Calculated properties

rutile MgF2, boron-for-fluorine substitution (B(F)) by DD-RSH-CAM (remark: this charge state isn't settled) => nearest-neighbor B-Mg distance (charge state -1) 2.19 Å, displacement of B from the lattice site in charge state -1 0.51 Å, nearest-neighbor B-Mg distance (charge state -2) 2.23 Å, displacement of B from the lattice site in charge state -2 1.20 Å, nearest-neighbor B-Mg distance (charge state -3) 2.20 Å, displacement of B from the lattice site in charge state -3 1.39 Å
B1 MgO, boron-for-oxygen substitution (B(O)) by HSE06 => nearest-neighbor B-Mg distance (charge state 0) 2.22 Å, displacement of B from the lattice site in charge state 0 0.00 Å, nearest-neighbor B-Mg distance (charge state -2) 2.12 Å, displacement of B from the lattice site in charge state -2 0.00 Å